First-principles data

| Compound | System | Theory | Remark | Anharmonic wavenumber ν̃_anh (Morse approximation) [cm^-1] |
|---|---|---|---|---|
| α-cristobalite SiO2(101) with a single-silanol density of 4.9 nm⁻² | band of the O-H stretch of weakly hydrogen-bonded OH bonded to Si (the lower in wavenumber of 2 such; 2 modes per cell) at the reacting site before the step O-H* + SiMe3(OEt) → O-SiMe2(OEt)* + CH4, 1.6 nm² cell | r2SCAN+rVV10 | such values missed their lab check in r2SCAN+rVV10; rough for a hydrogen-bonded group | 3499 |